DFT results

- B1 Ir1 Ta1 (Pnma): r2SCAN formation energy per atom -0.65 eV/atom
- VW2 (Fmmm): r2SCAN formation energy per atom -0.07 eV/atom
- Cu1 Si1 Zr2 (P21/c): r2SCAN formation energy per atom -0.59 eV/atom
- La2 O5 Sr1 Zn1 (Pnma): r2SCAN formation energy per atom -3.00 eV/atom
- KGaO2 (potassium metagallate) (I-42d): r2SCAN formation energy per atom -2.04 eV/atom
- F8 I1 Y1 (P-1): r2SCAN+rVV10 formation energy per atom -2.82 eV/atom
- monoclinic diarsenic tritelluride: r2SCAN+rVV10 formation energy per atom -0.01 eV/atom; vs measured: formation enthalpy -37.7 kJ/mol, or -0.0781 eV/atom (monoclinic, 298.15 K)
- In1 N3 W1 (R-3m): r2SCAN formation energy per atom -0.19 eV/atom
- SrNi4Si (Pnma): r2SCAN formation energy per atom -0.25 eV/atom
- Ag2 F8 Ra1 (I-4): r2SCAN formation energy per atom -2.06 eV/atom
- ordered CaFeAs1.5P0.5 (Pm): r2SCAN formation energy per atom -0.77 eV/atom
- Cl6 Cs1 Mn1 Tl1 (F-43m): HSEsol formation energy per atom -1.33 eV/atom
- SiSb4 (R-3m): r2SCAN+rVV10 formation energy per atom 0.22 eV/atom
- La1 S4 V1 (I41/acd): r2SCAN+rVV10 formation energy per atom -1.56 eV/atom
- Pd3InAs3 (P1): r2SCAN+rVV10 formation energy per atom -0.32 eV/atom
- W3Al8 (C2/m): r2SCAN formation energy per atom -0.20 eV/atom
- Br4 Li1 Tl1 (P21/c): r2SCAN+rVV10 formation energy per atom -0.94 eV/atom
- Fe3 Mo1 O6 (Ia-3): r2SCAN+U formation energy per atom -1.64 eV/atom
- Co1 Ge1 N1 S2 (P1): r2SCAN+rVV10 formation energy per atom -0.20 eV/atom
- Fe1 Si3 (Cmmm): r2SCAN formation energy per atom -0.02 eV/atom
- Si3O4N2H2 (C2/c): r2SCAN+rVV10 formation energy per atom -2.02 eV/atom
- Al1 Hf1 O6 V1 (P21/c): r2SCAN formation energy per atom -3.09 eV/atom
- Sr3N2 (tristrontium dinitride) (Ia-3), no spin: r2SCAN formation energy per atom -0.66 eV/atom; vs measured: Sr3N2 (phase not stated): formation enthalpy -0.81 eV/atom (298 K)
- As2 Mn2 Mo1 (Cm): r2SCAN+rVV10 formation energy per atom -0.34 eV/atom